DFT results

C3Sc3Y (No. 161) by TASK → calculated TASK lowest direct band gap minus fundamental band gap 0.00 eV
Hf2LaN10Ta2Y3 (No. 38) by TASK → calculated TASK lowest direct band gap minus fundamental band gap 0.27 eV
Be2O4Si (No. 122) by TASK → calculated TASK lowest direct band gap minus fundamental band gap 0.06 eV
ordered Sn0.5Si0.5F3 (No. 166) by TASK → calculated TASK lowest direct band gap minus fundamental band gap 0.26 eV
Ti2Pt2AlSb (P-4m2) by TASK → calculated TASK lowest direct band gap minus fundamental band gap 0.07 eV
Cl2FGa (No. 71) by TASK → calculated TASK lowest direct band gap minus fundamental band gap 0.01 eV
BN4PZn2 (No. 82) by TASK → calculated TASK lowest direct band gap minus fundamental band gap 0.33 eV
YRhGeO5 (Pbam) by TASK → calculated TASK lowest direct band gap minus fundamental band gap 0.00 eV
Hf2N4Zr (No. 63) by TASK → calculated TASK lowest direct band gap minus fundamental band gap 0.25 eV
BeN4WZn2 (No. 82) by TASK → calculated TASK lowest direct band gap minus fundamental band gap 0.38 eV
YCoGeO5 (Pbam) by TASK → calculated TASK lowest direct band gap minus fundamental band gap 0.00 eV
BaGa2Mg2N4 (No. 83) by TASK → calculated TASK lowest direct band gap minus fundamental band gap 0.00 eV